PBEsol on HSE06 geometries predicts that S on O's site next to Ta on Hf's site in monoclinic HfO2 in P21/c (charge -1, spin 1, on the O site with 3 Hf at a mean 2.08 Å, about C1 symmetry, nucleus: Hf with 7 O at 2.06 to 2.25 Å, 3.32 Å from the atom with the most spin) has an atomic spin population (Voronoi partitioning) of 0.029 electrons.